Relaxed structures from a DFT study of Ru at the coincidence interface of Rh(111) with N-terminated TiN(111)

They can include metastable forms and reference structures, such as a clean host or a free molecule. Learned potentials proposed many of the starting structures, and made any amorphous part.

A slab (N52Rh95RuTi39), relaxed in r2SCAN with the first 42 atoms held:
187
Lattice="10.7495 0 0 -5.3747 9.3093 0 0 0 32.72" pbc="T T F"
Ti 4.55 0.288 12.48
Ti 7.422 0.958 12.477
Ti -0.469 1.658 12.48
Ti 2.421 2.4 12.529
Ti 5.373 3.112 12.477
Ti 8.263 3.81 12.477
Ti 0.378 4.551 12.488
Ti 3.299 5.223 12.488
Ti 6.228 5.936 12.48
Ti -1.627 6.724 12.529
Ti 1.257 7.416 12.488
Ti 4.141 8.067 12.529
Ti -3.73 8.833 12.622
N 0.759 2.892 13.415
N 3.698 3.566 13.418
N -1.256 5.034 13.418
N 1.645 5.73 13.367
N 4.545 6.382 13.415
N -0.37 7.916 13.415
N 2.493 8.59 13.418
N 2.907 0.768 13.537
N 5.789 1.435 13.547
N 8.667 2.158 13.547
N 6.601 4.289 13.547
N -3.284 7.118 13.537
N 5.31 9.304 13.537
Rh 4.339 1.011 15.246
Rh 9.76 1.114 15.246
Rh 6.96 5.757 15.246
Rh 1.761 1.071 15.317
Rh 6.95 1.084 15.296
Rh 8.39 3.339 15.296
Rh 0.394 3.373 15.324
Rh 3.078 3.438 15.32
Rh 5.717 3.459 15.296
Rh -1.057 5.635 15.32
Rh 1.645 5.73 15.347
Rh 4.311 5.826 15.324
Rh -2.448 7.959 15.317
Rh 0.228 7.992 15.324
Rh 2.913 8.118 15.32
Rh 5.621 8.16 15.317
N 10.744 -0.001 6.517
N 2.882 0.715 6.517
N 5.777 1.432 6.506
N 8.676 2.148 6.506
N 0.817 2.861 6.507
N 3.711 3.579 6.506
N 6.607 4.301 6.506
N -1.251 5.017 6.506
N 1.645 5.73 6.5
N 4.543 6.448 6.506
N -3.316 7.166 6.517
N -0.425 7.881 6.507
N 2.475 8.595 6.506
Ti 9.091 0.48 7.275
Ti 1.231 1.195 7.285
Ti 4.124 1.907 7.275
Ti 7.02 2.627 7.263
Ti -0.835 3.346 7.267
Ti 2.057 4.058 7.264
Ti 4.95 4.774 7.267
Ti -2.906 5.494 7.275
Ti -0.009 6.209 7.264
Ti 2.887 6.923 7.264
Ti 5.779 7.639 7.285
Ti -2.076 8.356 7.285
Ti 0.821 9.07 7.267
N 4.533 0.24 8.817
N 7.434 0.955 8.804
N -0.42 1.667 8.817
N 2.467 2.384 8.816
N 5.364 3.104 8.804
N 8.261 3.822 8.804
N 0.406 4.534 8.804
N 3.3 5.255 8.804
N 6.196 5.974 8.816
N -1.664 6.691 8.816
N 1.229 7.401 8.804
N 4.132 8.115 8.816
N -3.73 8.833 8.833
Ti 5.792 1.431 9.929
Ti 8.669 2.162 9.93
Ti 0.806 2.869 9.93
Ti 3.71 3.557 9.933
Ti 6.598 4.288 9.929
Ti -1.271 5.028 9.933
Ti 1.644 5.73 9.908
Ti 4.542 6.435 9.929
Ti -0.414 7.887 9.929
Ti 2.495 8.606 9.934
Ti 10.748 0 9.968
Ti 2.88 0.712 9.968
Ti -3.319 7.17 9.968
N -0.842 3.339 11.145
N 2.057 4.056 11.124
N 4.96 4.772 11.145
N -0.011 6.211 11.124
N 2.889 6.924 11.124
N 0.817 9.08 11.145
N 9.083 0.484 11.16
N 1.233 1.186 11.185
N 4.132 1.912 11.16
N 7.019 2.627 11.159
N -2.906 5.486 11.16
N 5.786 7.645 11.185
N -2.084 8.358 11.185
Rh 0.31 0.341 17.485
Rh 3.025 0.285 17.485
Rh 5.681 0.292 17.487
Rh 8.355 0.329 17.487
Rh -1.024 2.637 17.487
Rh 1.688 2.637 17.505
Rh 4.367 2.634 17.487
Rh 7.026 2.632 17.512
Rh -2.393 4.934 17.487
Rh 0.315 4.953 17.507
Rh 2.996 4.969 17.507
Rh 5.672 4.968 17.486
Rh -3.755 7.27 17.485
Rh -1.051 7.253 17.505
Rh 1.643 7.283 17.506
Rh 4.317 7.317 17.505
Rh 0.312 1.856 19.678
Rh 3.002 1.857 19.688
Rh 5.687 1.859 19.681
Rh 8.373 1.861 19.681
Rh -1.032 4.188 19.676
Rh 1.656 4.183 19.697
Rh 4.342 4.188 19.676
Rh 7.029 4.186 19.681
Rh -2.38 6.513 19.688
Rh 0.308 6.516 19.697
Rh 3.002 6.518 19.697
Rh 5.689 6.517 19.678
Rh -3.72 8.841 19.68
Rh -1.036 8.843 19.678
Rh 1.655 8.841 19.675
Rh 4.344 8.846 19.688
Rh 1.66 1.09 21.892
Rh 4.347 1.083 21.885
Rh 7.037 1.099 21.9
Rh 9.725 1.089 21.885
Rh 0.312 3.418 21.888
Rh 3.008 3.413 21.892
Rh 5.7 3.407 21.9
Rh 8.367 3.411 21.899
Rh -1.03 5.739 21.891
Rh 1.66 5.742 21.894
Rh 4.346 5.736 21.888
Rh 7.031 5.744 21.885
Rh -2.369 8.068 21.892
Rh 0.322 8.071 21.888
Rh 3.002 8.073 21.892
Rh 5.688 8.068 21.892
Rh 0.314 0.316 24.065
Rh 3.007 0.313 24.066
Rh 5.701 0.327 24.064
Rh 8.373 0.33 24.066
Rh -1.044 2.642 24.064
Rh 1.659 2.642 24.065
Rh 4.364 2.637 24.065
Ru 7.035 2.64 24.094
Rh -2.382 4.955 24.065
Rh 0.311 4.968 24.074
Rh 3.007 4.964 24.074
Rh 5.699 4.952 24.064
Rh -3.716 7.292 24.065
Rh -1.026 7.296 24.065
Rh 1.662 7.3 24.075
Rh 4.347 7.294 24.065
Rh 0.322 1.865 26.215
Rh 3.008 1.864 26.216
Rh 5.705 1.873 26.219
Rh 8.372 1.871 26.219
Rh -1.024 4.192 26.227
Rh 1.665 4.189 26.218
Rh 4.353 4.193 26.227
Rh 7.039 4.181 26.219
Rh -2.368 6.521 26.215
Rh 0.318 6.522 26.218
Rh 3.012 6.522 26.218
Rh 5.696 6.522 26.215
Rh -3.71 8.848 26.214
Rh -1.024 8.847 26.216
Rh 1.664 8.849 26.227
Rh 4.353 8.848 26.215

A slab (N52Rh96RuTi39), relaxed in r2SCAN with the first 42 atoms held:
188
Lattice="10.7495 0 0 -5.3747 9.3093 0 0 0 32.72" pbc="T T F"
Ti 4.55 0.288 12.48
Ti 7.422 0.958 12.477
Ti -0.469 1.658 12.48
Ti 2.421 2.4 12.529
Ti 5.373 3.112 12.477
Ti 8.263 3.81 12.477
Ti 0.378 4.551 12.488
Ti 3.299 5.223 12.488
Ti 6.228 5.936 12.48
Ti -1.627 6.724 12.529
Ti 1.257 7.416 12.488
Ti 4.141 8.067 12.529
Ti -3.73 8.833 12.622
N 0.759 2.892 13.415
N 3.698 3.566 13.418
N -1.256 5.034 13.418
N 1.645 5.73 13.367
N 4.545 6.382 13.415
N -0.37 7.916 13.415
N 2.493 8.59 13.418
N 2.907 0.768 13.537
N 5.789 1.435 13.547
N 8.667 2.158 13.547
N 6.601 4.289 13.547
N -3.284 7.118 13.537
N 5.31 9.304 13.537
Rh 4.339 1.011 15.246
Rh 9.76 1.114 15.246
Rh 6.96 5.757 15.246
Rh 1.761 1.071 15.317
Rh 6.95 1.084 15.296
Rh 8.39 3.339 15.296
Rh 0.394 3.373 15.324
Rh 3.078 3.438 15.32
Rh 5.717 3.459 15.296
Rh -1.057 5.635 15.32
Rh 1.645 5.73 15.347
Rh 4.311 5.826 15.324
Rh -2.448 7.959 15.317
Rh 0.228 7.992 15.324
Rh 2.913 8.118 15.32
Rh 5.621 8.16 15.317
Ru -0.418 1.662 5.535
N 8.678 2.146 6.381
N 0.816 2.858 6.387
N 5.37 9.307 6.392
N 2.862 0.723 6.529
N 5.79 1.436 6.498
N 3.701 3.576 6.5
N 6.614 4.293 6.498
N -1.248 4.994 6.518
N 1.643 5.715 6.496
N 4.546 6.455 6.501
N -3.326 7.174 6.511
N -0.425 7.88 6.497
N 2.494 8.607 6.518
Ti 4.144 1.918 7.288
Ti 7.04 2.624 7.275
Ti 2.045 4.041 7.277
Ti 4.95 4.772 7.271
Ti -2.926 5.503 7.29
Ti 0 6.218 7.28
Ti 2.889 6.901 7.279
Ti 5.771 7.656 7.296
Ti -2.071 8.342 7.299
Ti 0.81 9.072 7.281
Ti 9.038 0.426 7.418
Ti 1.306 1.171 7.429
Ti -0.855 3.418 7.408
N 4.541 0.24 8.798
N 7.447 0.953 8.776
N -0.42 1.666 8.815
N 2.459 2.379 8.79
N 5.372 3.099 8.77
N 8.269 3.815 8.775
N 0.398 4.522 8.78
N 3.294 5.25 8.773
N 6.196 5.981 8.783
N -1.667 6.697 8.797
N 1.225 7.394 8.786
N 4.132 8.125 8.787
N -3.736 8.845 8.805
Ti 5.8 1.428 9.938
Ti 3.716 3.552 9.934
Ti 6.602 4.29 9.932
Ti -1.277 5.035 9.948
Ti 1.638 5.726 9.918
Ti 4.539 6.432 9.931
Ti -0.414 7.888 9.937
Ti 10.745 0.002 10.003
Ti 2.893 0.713 9.982
Ti 8.674 2.157 9.968
Ti 0.8 2.86 9.97
Ti -3.317 7.178 9.976
Ti 2.486 8.598 9.952
N 2.059 4.056 11.123
N 4.959 4.772 11.133
N -0.01 6.212 11.125
N 2.887 6.915 11.12
N 0.816 9.078 11.147
N 9.079 0.479 11.17
N 1.237 1.186 11.194
N 4.138 1.914 11.158
N 7.017 2.629 11.161
N -0.843 3.342 11.155
N -2.909 5.489 11.158
N 5.784 7.642 11.184
N -2.083 8.357 11.187
Rh 0.302 0.333 17.485
Rh 3.017 0.277 17.485
Rh 5.673 0.284 17.487
Rh 8.347 0.321 17.488
Rh -1.031 2.63 17.488
Rh 1.68 2.63 17.504
Rh 4.358 2.627 17.488
Rh 7.018 2.624 17.511
Rh -2.4 4.927 17.487
Rh 0.306 4.945 17.508
Rh 2.99 4.961 17.508
Rh 5.663 4.961 17.487
Rh -1.058 7.245 17.503
Rh -3.763 7.263 17.485
Rh 1.635 7.278 17.508
Rh 4.309 7.309 17.504
Rh 0.299 1.842 19.678
Rh 2.986 1.842 19.688
Rh 5.672 1.846 19.679
Rh 8.36 1.847 19.679
Rh -1.049 4.174 19.683
Rh 1.642 4.17 19.694
Rh 4.331 4.173 19.683
Rh 7.015 4.175 19.679
Rh -2.394 6.503 19.687
Rh 0.293 6.504 19.694
Rh 2.988 6.505 19.695
Rh 5.676 6.505 19.678
Rh -3.734 8.829 19.681
Rh -1.051 8.83 19.678
Rh 1.641 8.832 19.684
Rh 4.332 8.832 19.689
Rh 1.641 1.071 21.891
Rh 4.331 1.067 21.888
Rh 7.017 1.071 21.892
Rh 9.704 1.073 21.889
Rh 0.296 3.401 21.887
Rh 2.986 3.396 21.891
Rh 5.672 3.395 21.891
Rh 8.357 3.398 21.892
Rh -1.048 5.725 21.89
Rh 1.641 5.725 21.891
Rh 4.326 5.721 21.887
Rh 7.012 5.724 21.888
Rh -2.39 8.051 21.891
Rh 0.301 8.052 21.887
Rh 2.985 8.054 21.891
Rh 5.671 8.052 21.891
Rh 0.296 0.294 24.069
Rh 2.982 0.292 24.069
Rh 5.671 0.292 24.069
Rh 8.36 0.294 24.07
Rh -1.049 2.622 24.069
Rh 1.637 2.62 24.068
Rh 4.325 2.618 24.069
Rh 7.013 2.621 24.07
Rh 0.293 4.949 24.073
Rh 2.982 4.946 24.073
Rh 5.668 4.948 24.068
Rh -2.395 4.95 24.069
Rh -3.738 7.276 24.069
Rh -1.049 7.277 24.068
Rh 1.64 7.276 24.073
Rh 4.326 7.274 24.068
Rh 0.297 1.845 26.222
Rh 2.986 1.844 26.222
Rh 5.673 1.845 26.223
Rh 8.358 1.845 26.223
Rh -1.047 4.171 26.223
Rh 1.642 4.171 26.222
Rh 4.329 4.171 26.223
Rh 7.016 4.171 26.223
Rh -2.391 6.498 26.222
Rh 0.297 6.499 26.222
Rh 2.986 6.499 26.222
Rh 5.672 6.499 26.222
Rh -3.734 8.826 26.222
Rh -1.046 8.827 26.221
Rh 1.641 8.828 26.223
Rh 4.329 8.828 26.222

A slab (N52Rh95RuTi39), relaxed in r2SCAN with the first 42 atoms held:
187
Lattice="10.7495 0 0 -5.3747 9.3093 0 0 0 32.72" pbc="T T F"
Ti 4.55 0.288 12.48
Ti 7.422 0.958 12.477
Ti -0.469 1.658 12.48
Ti 2.421 2.4 12.529
Ti 5.373 3.112 12.477
Ti 8.263 3.81 12.477
Ti 0.378 4.551 12.488
Ti 3.299 5.223 12.488
Ti 6.228 5.936 12.48
Ti -1.627 6.724 12.529
Ti 1.257 7.416 12.488
Ti 4.141 8.067 12.529
Ti -3.73 8.833 12.622
N 0.759 2.892 13.415
N 3.698 3.566 13.418
N -1.256 5.034 13.418
N 1.645 5.73 13.367
N 4.545 6.382 13.415
N -0.37 7.916 13.415
N 2.493 8.59 13.418
N 2.907 0.768 13.537
N 5.789 1.435 13.547
N 8.667 2.158 13.547
N 6.601 4.289 13.547
N -3.284 7.118 13.537
N 5.31 9.304 13.537
Rh 4.339 1.011 15.246
Rh 9.76 1.114 15.246
Rh 6.96 5.757 15.246
Rh 1.761 1.071 15.317
Rh 6.95 1.084 15.296
Rh 8.39 3.339 15.296
Rh 0.394 3.373 15.324
Rh 3.078 3.438 15.32
Rh 5.717 3.459 15.296
Rh -1.057 5.635 15.32
Rh 1.645 5.73 15.347
Rh 4.311 5.826 15.324
Rh -2.448 7.959 15.317
Rh 0.228 7.992 15.324
Rh 2.913 8.118 15.32
Rh 5.621 8.16 15.317
N 10.744 -0.001 6.517
N 2.881 0.715 6.517
N 5.776 1.432 6.505
N 8.675 2.148 6.505
N 0.817 2.861 6.506
N 3.711 3.579 6.506
N 6.606 4.301 6.505
N -1.252 5.016 6.506
N 1.645 5.73 6.499
N 4.543 6.448 6.506
N -3.317 7.166 6.517
N -0.426 7.881 6.506
N 2.475 8.595 6.506
Ti 9.091 0.48 7.275
Ti 1.231 1.195 7.285
Ti 4.124 1.907 7.275
Ti 7.019 2.627 7.263
Ti -0.836 3.346 7.267
Ti 2.056 4.058 7.264
Ti 4.949 4.774 7.267
Ti -2.906 5.494 7.275
Ti -0.009 6.209 7.264
Ti 2.886 6.923 7.264
Ti 5.779 7.639 7.285
Ti -2.076 8.356 7.285
Ti 0.82 9.07 7.267
N 4.533 0.24 8.816
N 7.434 0.955 8.804
N -0.42 1.667 8.816
N 2.466 2.384 8.816
N 5.364 3.104 8.804
N 8.26 3.822 8.804
N 0.406 4.534 8.804
N 3.3 5.255 8.804
N 6.196 5.973 8.816
N -1.665 6.691 8.816
N 1.229 7.401 8.804
N 4.132 8.115 8.816
N -3.73 8.833 8.833
Ti 5.792 1.431 9.929
Ti 8.669 2.162 9.929
Ti 0.806 2.869 9.93
Ti 3.71 3.557 9.933
Ti 6.598 4.288 9.929
Ti -1.27 5.028 9.933
Ti 1.644 5.731 9.907
Ti 4.541 6.434 9.929
Ti -0.414 7.888 9.929
Ti 2.494 8.606 9.934
Ti 10.748 -0.001 9.968
Ti 2.879 0.712 9.968
Ti -3.319 7.17 9.967
N -0.843 3.339 11.145
N 2.056 4.055 11.124
N 4.959 4.772 11.145
N -0.011 6.21 11.124
N 2.889 6.924 11.124
N 0.817 9.08 11.145
N 9.082 0.484 11.16
N 1.233 1.186 11.185
N 4.131 1.912 11.16
N 7.019 2.627 11.159
N -2.906 5.486 11.159
N 5.786 7.645 11.185
N -2.084 8.358 11.185
Rh 0.312 0.342 17.485
Rh 3.026 0.286 17.485
Rh 5.682 0.292 17.486
Rh 8.357 0.329 17.486
Rh -1.021 2.638 17.487
Rh 1.689 2.638 17.504
Rh 4.367 2.636 17.487
Rh 7.027 2.633 17.512
Rh -2.39 4.936 17.487
Rh 0.314 4.953 17.508
Rh 2.999 4.969 17.507
Rh 5.672 4.97 17.486
Rh -3.754 7.272 17.485
Rh -1.049 7.253 17.503
Rh 1.644 7.286 17.507
Rh 4.318 7.318 17.503
Rh 0.315 1.856 19.678
Rh 3.002 1.857 19.688
Rh 5.689 1.861 19.674
Rh 8.375 1.862 19.675
Rh -1.032 4.188 19.683
Rh 1.658 4.185 19.694
Rh 4.347 4.188 19.683
Rh 7.031 4.188 19.675
Rh -2.378 6.517 19.688
Rh 0.31 6.518 19.693
Rh 3.004 6.519 19.693
Rh 5.692 6.52 19.679
Rh -3.718 8.843 19.681
Rh -1.035 8.844 19.678
Rh 1.658 8.846 19.682
Rh 4.348 8.847 19.689
Rh 1.663 1.09 21.892
Rh 4.355 1.088 21.881
Rh 7.04 1.092 21.889
Rh 9.723 1.095 21.882
Rh 0.317 3.419 21.887
Rh 3.008 3.414 21.89
Rh 5.695 3.414 21.889
Rh 8.378 3.417 21.889
Rh -1.028 5.744 21.89
Rh 1.663 5.744 21.89
Rh 4.349 5.741 21.887
Rh 7.034 5.74 21.882
Rh -2.368 8.071 21.891
Rh 0.322 8.072 21.887
Rh 3.008 8.074 21.891
Rh 5.693 8.071 21.892
Rh 0.324 0.316 24.081
Rh 3.005 0.313 24.08
Rh 5.696 0.315 24.066
Rh 8.385 0.318 24.067
Rh -1.024 2.644 24.067
Rh 1.663 2.649 24.067
Rh 4.351 2.639 24.066
Rh 7.038 2.643 24.074
Rh -2.371 4.972 24.067
Rh 0.316 4.971 24.075
Rh 3.008 4.968 24.075
Rh 5.694 4.97 24.066
Rh -3.713 7.302 24.081
Rh -1.018 7.296 24.067
Rh 1.666 7.301 24.075
Rh 4.346 7.294 24.067
Rh 0.334 1.854 26.226
Rh 3.003 1.854 26.226
Rh 5.696 1.867 26.221
Rh 8.389 1.867 26.222
Rh -1.02 4.196 26.224
Rh 1.668 4.192 26.222
Rh 4.356 4.195 26.224
Rh 7.043 4.2 26.221
Rh -2.373 6.539 26.226
Rh 0.321 6.525 26.222
Rh 3.014 6.524 26.222
Rh 5.706 6.539 26.226
Ru -3.708 8.85 26.152
Rh 4.372 8.85 26.227
Rh -1.036 8.85 26.226
Rh 1.668 8.852 26.225
